Computed values

Crystal & Symmetry & Case & Theory & Remark & Formation energy (E_F = E_g/2) [eV] & Ground-state defect charge for E_F − E_V = E_g/2 [e] \\
\hline
wurtzite beryllium monoxide & - & substitutional Re impurity at the Be site (ReBe), with the pure elements as reservoirs & r²SCAN with HSE06 band edges & not checked against measurements & 11.21 & 1 \\
ordered AlSb0.125As0.875 & F-43m, no. 216 & substitutional Li impurity at the Al site (LiAl), an ordered alloy, on the 16e site with 4 As neighbours at a mean 2.48 Å, with the pure elements as reservoirs & r²SCAN with HSE06 band edges & not checked against measurements & 1.33 & -2 \\